Calculated properties

Calculations on the (100) surface plane of Cu1 O3 Sr2 (Immm, No. 71) (7.1 Å film) with GGA-PBE yield a mean distance to the nearest neighbour of 2.077 Å, a distance between the film's outermost nuclei of 5.427 Å and a shortest distance between two atoms of 1.946 Å.
With r²SCAN, we obtain for the (010) surface plane of Pt1 Si2 Ti1 (Pmc2₁, No. 26) (14.0 Å film) a surface energy of 1.39 J/m².
With GGA-PBE, we obtain for the (0001) surface plane of D019 WCo₃ (P6₃/mmc, No. 194) (4.1 Å film) a work function of 4.99 eV.
With r²SCAN, we obtain for a P(Se) center in a sheet of Nb1 S1 Se1 (8.33% P) a mean distance from the doped site to its 3 nearest neighbours of 2.455 Å.